Simulation summary

1. α-Al2O3 (space group R-3c), Ca on Al's site next to Ge on Al's site, charge -1, spin 1/2, about C3 symmetry, nucleus: Al with 6 O at 1.84 to 1.99 Å, 3.51 Å from the atom with the most spin, mean of 3 alike: DD-PBE0 on HSE06 geometries (remark: this charge is never the stable one; the isotropic part lacks core polarization) isotropic ²⁷Al hyperfine coupling a 6.85 MHz, axial ²⁷Al hyperfine coupling b (A∥ = a + 2b) 0.66 MHz
2. wurtzite AlN (space group P63mc), Ga on Al's site next to Y on Al's site, charge +1, spin 1/2, about C1 symmetry, nucleus: Al with 4 N at 1.85 to 1.90 Å, 5.23 Å from the atom with the most spin: DD-PBE0 on HSE06 geometries (remark: the isotropic part lacks core polarization) isotropic ²⁷Al hyperfine coupling a 4.34 MHz, axial ²⁷Al hyperfine coupling b (A∥ = a + 2b) -0.17 MHz